Computed values

AgSnSr (P6̄m2) / rMS-RPBEl / density of states N(E) averaged over approximately EF ± 0.2 eV: 0.270 states/eV per atom
AsHLi₂S₄ (P1) / HSE / V/N: 20.1 Å^3/atom